amorphous oxide with a metal composition of In:Ga:Zn = 3:1:2, O atom (neighbours Zn at 1.99 Å (which has 4 O), In at 2.14 Å (5 O), In at 2.30 Å (5 O), In at 2.39 Å (4 O); 2.97 Å from the defect) at an O vacancy (charge 0; the missing O was bonded to 3 In and 1 Zn; nearest metals Zn at 1.5 Å, In at 2.0 Å, In at 2.4 Å, In at 2.7 Å and In at 3.4 Å)
functional: HSE06 on r²SCAN geometries
remark: such values missed their lab check; a learned potential made the glass; includes a lasting rearrangement of the glass
quadrupole coupling C_Q of ¹⁷O: -0.41 MHz
field-gradient asymmetry η: 0.52

B3 AlAs, hydrogen interstitial, charge -1, C2v symmetry, local vibrational mode: the 2nd highest of 4
functional: r2SCAN meta-GGA
remark: the cell may be too small
harmonic wavenumber: 1027 cm-1
harmonic wavenumber (64-site cell, one k-point): 1017 cm-1
harmonic wavenumber (D in place of the defect's H): 732 cm-1

pristine Cu(111), reaction Hf(OiPr)4 → C12H27HfO4* + H* (by C-H scission; Hf(OiPr)4 = tetraisopropoxohafnium) at a full inhibitor layer of butanethiol (bound by BuSH → C4H9S* + ½ H2; 6.1 per nm²), less one molecule per cell,, 1.48 nm² cell
functional: optB88-vdW//r²SCAN+rVV10
remark: not checked against measurements; a surface atom is drawn up, over an unknown barrier
reaction energy (from the separated reactants to the adsorbed products): 0.22 eV

adsorbed N2O on β-Ga2O3(010) after fluorination to 2.9 terminal plus 8.7 bridging F per nm², coverage 0.73 per nm², intact
functional: r²SCAN+rVV10
remark: not checked against measurements; the surface is metastable, as it has a lower form
adsorption energy (negative if bound): -0.67 eV

gaseous AgI, name: silver monoiodide
functional: PBE0-D3(BJ)//ωB97X-D3(BJ)
remark: not checked against measurements; probably a little low, as the bonds to iodine come out too short
vertical electron affinity: 1.45 eV
anion vertical detachment energy: 1.63 eV

(0001) face of ruthenium with 25% of its hcp hollows filled by oxygen in a 2×2 superstructure, surface Ru atom (bonded to 9 Ru, and to I of the adsorbate; 1.2 Å below the adsorbate-free surface's top heavy atom; one of 3 alike) beside reacted SiH2I2 (split into HISi (on O and Ru), H (on Ru) and I (on Ru)), coverage 0.99 per nm²
functional: r²SCAN on r²SCAN+rVV10 geometries
remark: other products may be lower
Bader charge of Ru (ground state): 0.03 e
Bader charge of Ru (with the core hole, counting its charge): -0.25 e
range of the initial-state Ru 3d5/2 shifts over the like atoms (highest less lowest): 0.15 eV

the gas-phase dissociative electron attachment e⁻ + Zn(NMe2) → Zn + NMe2⁻
functional: r²SCAN-D4//ωB97X-D3(BJ)
remark: not checked against measurements
thermochemical threshold energy at 0 K: 0.03 eV

ionizing collision of an electron with a free MoF(OH) molecule producing Mo(OH) + F⁺ + 2e
functional: CCSD(T)//ωB97X-D3(BJ)
remark: not checked against measurements
thermochemical threshold energy at 0 K: 22.74 eV

low-density a-InGaZnO4 (ρ = 5.53 g/cm³), Ga atom (bonded to 4 O; 3.44 Å from the defect) at an O vacancy (charge 0; the missing O was bonded to 3 In and 1 Ga; nearest metals In at 1.5 Å, Ga at 1.8 Å, In at 2.6 Å, In at 2.7 Å and Ga at 3.2 Å)
functional: r2SCAN meta-GGA
remark: not checked against measurements; a learned potential made the glass; includes a lasting rearrangement of the glass; with the core hole its sign may differ
initial-state Ga 1s binding-energy shift (relative to its element's mean in the defect-free film): -0.33 eV
initial-state Ga 1s binding-energy shift (relative to the same atom without the defect): 0.01 eV

gas-phase dissociation RhCp(chd) → Rh(chd) + Cp, chd: 1,3-cyclohexadiene
functional: ωB97M-V//ωB97X-D3(BJ)
remark: not checked against measurements
bond dissociation energy at 0 K: 4.41 eV

organosilicate glass (SiCOH) with two methyl groups to three Si (modelled as Si27C18O45H54), reaction Si-CH3 + H2S → Si-SH + CH4 of one molecule with one Si-CH3 bond, at one 1.83 Å bond picked as typical, with the attacked Si bonded to 3 O and 1 C, and the leaving C to 3 H and 1 Si at angles of 109°, 110° and 113° to the bond
functional: r²SCAN+rVV10
remark: this method missed its lab check on reaction energies; the glass is a bond-switching model
reaction energy (from the free gas and the empty glass, with the by-product removed to the gas, negative if favourable): -0.67 eV

hydroxylated m-ZrO2(-111) surface (4.5 bridging OH/nm²), reaction Ru(tmm)(CO)3 → Ru(tmm)(CO)2* + CO (Ru(tmm)(CO)3 = tricarbonyl(trimethylenemethane)ruthenium) at a full inhibitor layer of 3-hexyne (bound by hexyne + H* → C6H11*; 3.0 per nm²), less one molecule per cell,, 1.33 nm² cell, gas at 10 Pa
functional: transition-state theory on r²SCAN+rVV10
remark: not checked against measurements; an unconfirmed saddle; the reference layer relaxed to a lower form; the separated products may be too high; with estimated vibrations
log10 of the net rate per site in s⁻¹, ignoring competing reactions (150 °C): -19.0
log10 of the net rate per site in s⁻¹, ignoring competing reactions (250 °C): -15.5
log10 of the net rate per site in s⁻¹, ignoring competing reactions (350 °C): -13.1

the (21-31) twin boundary in WC-type WC
functional: r2SCAN meta-GGA
remark: not checked against measurements
grain boundary energy: 3.71 J/m²
excess volume per area: 0.34 Å

a 2-atom Mo cluster on α-cristobalite SiO2(101) with 4.9 Si-H per nm², lowest form found, unreacted with the surface
functional: rev-vdW-DF2
remark: the same calculation in r2SCAN+rVV10 missed its lab check; rests on an intact structure that is metastable against reacting with the surface
binding energy per atom against isolated adatoms (positive if bound): 2.18 eV
energy to detach one atom as an isolated adatom: 4.36 eV
energy per atom relative to the bulk metal: 4.36 eV
binding energy per atom against free atoms (positive if bound): 2.40 eV

MoSi2 (I4/mmm, #139), C11b structure, in biaxial tension in (100), equal strains in the plane, free along its normal
functional: GGA-PBEsol
remark: past the first instability in r2SCAN
mean in-plane true stress (at 10% biaxial strain): 29.7 GPa
mean in-plane true stress (at 12% biaxial strain): 30.6 GPa
mean in-plane true stress (at 13% biaxial strain): 30.3 GPa
mean in-plane true stress (at 14% biaxial strain): 27.7 GPa

Si-I, substitutional zirconium impurity, neutral, Zr relaxed off the site
functional: GGA-PBEsol
remark: from a small supercell, whose images affect the defect strongly
on-site force constant of Zr (softest direction): 5.8 eV/Å²
on-site force constant of Zr (intermediate direction): 14.4 eV/Å²
on-site force constant of Zr (stiffest direction): 14.4 eV/Å²